Calculated properties

[r2SCAN] Ba3GeO4 (Pmn21): density = 5.58 g/cm³, energy above competing phases = 127 meV/atom, cohesive energy = 5.13 eV/atom